First-principles data

Q: What does ωB97M-V//ωB97X-D3(BJ) give for the gas-phase dissociation HfF4⁺ → HfF3 + F⁺ (remark: not checked against measurements)?
A: The 0 K dissociation energy is 10.33 eV.

Task: estimate the ωB97M-V//ωB97X-D3(BJ) result for the gas-phase dissociation BuPO3H2⁻ → CH2CH2P(O)(OH)2 + C2H5⁻ (parent molecule: butylphosphonic acid) (remark: not checked against measurements; more diffuse functions might bind the anion more; the ion is at best metastable).
Answer: 0 K dissociation energy 3.59 eV

Task: estimate the ωB97M-V//ωB97X-D3(BJ) result for the gas-phase dissociation V(O)Me2⁺ → V(O)Me + CH3⁺ (remark: not checked against measurements).
Answer: 0 K dissociation energy 4.02 eV

Q: What does ωB97M-V//ωB97X-D3(BJ) give for the gas-phase dissociation RuHF⁺ → RuH⁺ + F (remark: not checked against measurements; a ground state's spin is unsure)?
A: The 0 K dissociation energy is 3.70 eV.

Q: What does ωB97M-V//ωB97X-D3(BJ) give for SiH<sub>3</sub>⁻ loss from Al(SiH<sub>3</sub>)Cl⁻ to form AlCl in the gas phase (remark: not checked against measurements)?
A: The 0 K dissociation energy is 1.38 eV.

Q: What does ωB97M-V//ωB97X-D3(BJ) give for the gas-phase dissociation HfO⁻ → Hf + O⁻ (remark: not checked against measurements; includes a large, rough spin-orbit shift; an atom's spin-orbit lowering may be too small)?
A: The 0 K dissociation energy is 7.26 eV.

Q: What does ωB97M-V//ωB97X-D3(BJ) give for the gas-phase dissociation MeNO2⁻ → NO2 + CH3⁻ (parent molecule: nitromethane) (remark: not checked against measurements)?
A: The 0 K dissociation energy is 2.77 eV.

Q: What does ωB97M-V//ωB97X-D3(BJ) give for the gas-phase dissociation BCl2(NHMe)⁺ → BCl2 + NHMe⁺ (rearranged) (remark: not checked against measurements)?
A: The 0 K dissociation energy is 1.93 eV.

Q: What does ωB97M-V//ωB97X-D3(BJ) give for H<sub>2</sub>SO<sub>4</sub>⁺ → OH⁺ + SO<sub>2</sub>(OH) (gas phase) (parent molecule: sulfuric acid) (remark: not checked against measurements)?
A: The 0 K dissociation energy is 5.49 eV.

Q: What does ωB97M-V//ωB97X-D3(BJ) give for the gas-phase dissociation HfCl(NMe2)2⁺ → HfCl(NMe2)⁺ + NMe2 (remark: not checked against measurements)?
A: The 0 K dissociation energy is 4.47 eV.

Task: estimate the ωB97M-V//ωB97X-D3(BJ) result for NC<sub>4</sub>H<sub>8</sub>⁻ loss from ZrCl<sub>3</sub>(NC<sub>4</sub>H<sub>8</sub>)⁻ to form ZrCl<sub>3</sub> in the gas phase (ligand: pyrrolidino) (remark: not checked against measurements).
Answer: 0 K dissociation energy 4.37 eV

Q: What does ωB97M-V//ωB97X-D3(BJ) give for the gas-phase dissociation CHF2CHF⁻ (in loosely held pieces) → CHF2CF⁻ + H (parent molecule: 1,2,2-trifluoroethyl radical) (remark: not checked against measurements)?
A: The 0 K dissociation energy is 4.41 eV.